MgFeCrO4 (space group Imma), temperature: 300, mass of: Mg, mass: 137.3 by Boltzmann equation in the hybrid HSE06, with Mg's mass set to 137.3 (remark: without scattering by spins) => lattice thermal conductivity along the b axis at 300 K from the Boltzmann transport equation in HSE06 with the atomic mass of one element changed 24.56 W/(m K), lattice thermal conductivity along the c axis at 300 K (BTE, HSE06) with the atomic mass of one element altered 22.33 W/(m K)